Q: What does HSE06 ΔSCF on r²SCAN+rVV10 geometries give for an N atom (in C2H9N2Si; bonded to H, N and Si) of the adsorbed product of the step O-SiMe2(NMe2)* + N2H4 → O-SiMe2(NHNH2)* + HNMe2 (earlier: SiMe2(NMe2)2 binds at O-H and loses NMe2 as HNMe2) on low-cristobalite SiO<sub>2</sub> (101) facet terminated by single silanols at 4.9/nm² (areal coverage of 0.61 per square nanometer) (remark: its lab check passed, but had no case like this; the product may have lower forms)?
A: The N 1s BE (vs. E<sub>vac</sub> of the adsorbate-free surface, one-point calibration to experiment) is 405.03 eV.